The nearest metal to an H on metal at an O vacancy holding one H (charge -1; with two electrons trapped on metals) in a-InGaZnO<sub>4</sub> (cooling rate 270 K/ps) was studied in r²SCAN (remark: such values missed their lab check; a learned potential made the glass; most sites may ionize in a larger cell; most sites include a lasting rearrangement of the glass; most sites are probably less stable than at charge +1), where its ⁶⁷Zn nuclear quadrupole coupling constant C_Q (mean absolute value, 9 sites with Zn in that position) equals 27.9 MHz, its smallest magnitude of C_Q = e²qQ/h for ⁶⁷Zn among 9 sites where the species is Zn equals 16.8 MHz, its maximum magnitude of the ⁶⁷Zn quadrupolar coupling constant C_Q over 9 sites where that atom is Zn equals 53.5 MHz and its 1σ variation over 9 Zn sites in the unsigned ⁶⁷Zn NMR quadrupolar coupling C_Q equals 13.0 MHz. A C atom (in C2H6Al; bonded to 3 H and Al; one of 2 alike) of the adsorbed product of the step S-H* + AlMe3 → S-AlMe2* + CH4 on zinc-blende ZnS(110), with one H2S for each top Zn, a third of them split into SH and H (coverage 0.82 per nm²) was studied in r2SCAN+rVV10 (remark: the surface is metastable, as it has a lower form; the product may have lower forms), where its smallest bond length d(C–H) equals 1.09 Å, its length of the longest carbon–hydrogen bond equals 1.10 Å, its C-Al bond distance equals 1.96 Å and its height z (z = 0 at the top heavy atom of the adsorbate-free surface) equals 2.5 Å. An O atom (bonded to 4 In; 3.38 Å from the defect) at an O vacancy (charge +2; the missing O was bonded to 4 In; nearest metals In at 2.1 Å, In at 2.3 Å, In at 2.6 Å, In at 2.7 Å and In at 3.3 Å) in In<sub>2</sub>O<sub>3</sub> (amorphous) was studied in r²SCAN (remark: not checked against measurements; a learned potential made the glass; without the cell's charged background, about 0.2 eV higher per unit of positive charge; with the core hole its sign may differ), where its O 1s binding energy shift without final-state effects, relative to the O average in the defect-free film equals 0.26 eV and its defect-induced initial-state shift in the O 1s binding energy of the same atom equals 0.29 eV. Within r2SCAN on r2SCAN+rVV10 geometries, an O atom (in C4H10AlO3; bonded to O and C; accepting an H bond from O) of the adsorbed product of the step O-AlEt2* + O3 → O-AlEt(CH2CH2-OOOH)* (earlier: AlEt3 monomer binds at O-H and loses Et as C2H6) on silanol-terminated SiO<sub>2</sub> (α-cristobalite, (101) face) with 4.9 single ≡Si–OH sites per nm² (surface coverage 0.61 nm⁻²) (remark: the product may have lower forms; less sure, as electrons probably drifted into a level that the hole pulls down) is found to have an atoms-in-molecules (AIM) charge on O with the core vacancy present and its charge counted of -0.33 e and a Bader electrons gained by the adsorbate upon core-hole creation (overestimates the charge transfer) of 0.10. an excess La atom in non-crystalline HfO<sub>2</sub> (+3 charge state, Fermi level at the middle of the gap, averaged over supercells using the most stable site in each) was studied in HSE06 on r2SCAN geometries (remark: not checked against measurements; a learned potential made the glass), where its solution energy relative to a free La atom equals -8.59 eV. Within GGA-PBEsol, H diffusion along the coincidence-site-lattice interface between Ir(111) and β-Si<sub>3</sub>N<sub>4</sub>(0001) (periodic interface cell with 25:3 surface cells, 30° between the lattices, Si<sub>3</sub>N<sub>4</sub> strain 3.2% × 3.2%) (remark: the same calculation in r2SCAN missed its lab check; an idealized interface; some host atoms leave their sites in the lowest form) is found to have an activation enthalpy of diffusion in the [-101] direction, including any defect formation enthalpy of 1.24 eV, an activation enthalpy of diffusion in the [1-21] direction, including any defect formation enthalpy of 1.24 eV, a minimum activation energy over directions, referenced to bulk diffusion of 0.81 eV and an activation energy in the easiest direction minus the bulk value, plus the segregation energy of -1.03 eV. Within r2SCAN+rVV10, lanthanum and hydrogen co-doped monoclinic Hf<sub>0.5</sub>Zr<sub>0.5</sub>O<sub>2</sub> (P21/c) with cation-site and anion-site dopant fractions of 3.12% and 1.56% respectively (no applied stress, one SQS realization with cell contents Zr<sub>16</sub>Hf<sub>15</sub>LaO<sub>63</sub>H) is found to have a beta angle of the monoclinic unit cell of 98.9 ° and a volume per cation of 34.94 Å³. A Ti atom (bonded to 5 N at 2.05 to 2.12 Å; 2.3 Å from the defect's centre; in the electrode's outer plane) at an O vacancy (2.2 Å into the monoclinic HfO2(010) from the electrode's outer plane) in a stack of monoclinic HfO<sub>2</sub>(010) sandwiched between TiN(001) electrodes was studied in r2SCAN ΔSCF (remark: atoms' shifts narrowly missed their lab check; one small model of the interface; the stack has a lower, rebuilt form), where its Ti 2p core-level shift relative to the same atom in the defect-free structure equals -0.18 eV.